First-principles data

## clean Si(001)-2×1, strained by −3.0% in its plane, reaction Te (adatom) + Si (top layer) → Te (top layer) + Si (adatom) (incorporation of an adatom), 2.22 nm² cell
r²SCAN+rVV10 results
average distance from the Te adatom to its bonded host neighbors: 2.52 Å
average Te–host bond length for Te in the top layer: 2.62 Å

## α-cristobalite SiO2(101) with 4.9 single silanols per nm², reaction O-SiH3* + HCOOH → O-SiH2(O2CH)* + H2 (co-reactant's ligand exchange; following O-H* + SiH3(NiPr2) → O-SiH3* + HNiPr2; the grafted Si is bonded to one O of the surface), 1.63 nm² cell
r²SCAN+rVV10 results
H–H separation in the transition state (bond formed in the reaction): 1.03 Å
TS bond length of the new Si-O bond: 1.83 Å
TS bond length of the scissile O-H bond: 1.18 Å
TS bond length of the scissile Si-H bond: 1.65 Å
TS imaginary frequency (lower bound): 725 1/cm